{"compound": "Hf3Se5Te", "space_group": "#156", "method": "LDA", "remark": "doubtful: it includes the strain energy of another functional's geometry", "formation energy [eV atom⁻¹]": -1.23}
{"compound": "Co2Al3", "space_group": "#139", "method": "HSE06", "calculated energy band gap [eV]": 0.00}